[DFT (r2SCAN)] beta′-MoO3 (P21/c), (010) surface, ending in 2 O over Mo2O3: empty surface states below conduction bottom = 0.20 eV, tensile surface stress averaged over directions = 1.2 N/m
[r2SCAN+rVV10] orthorhombic CHKN2 (P2_12_12_1, #19), (001) face, terminated by H (out of CNH) over N, KC, N, K, N, CN (out of CNH) and H: empty surface states below conduction bottom = 0.28 eV, tensile surface stress averaged over directions = 0.2 N/m
[DFT (r2SCAN)] Ba3Bi2TeO9 (P-3c1), (0001) surface, ending in half a plane of Te over 3 O: empty surface states below conduction bottom = 1.25 eV, tensile surface stress averaged over directions = 0.6 N/m
[r2SCAN+U] orthorhombic NiY2BaO5 (Immm, #71), (100) face, terminated by NiY2BaO5 over NiY2BaO5: empty surface states below conduction bottom = 0.15 eV, tensile surface stress averaged over directions = 1.1 N/m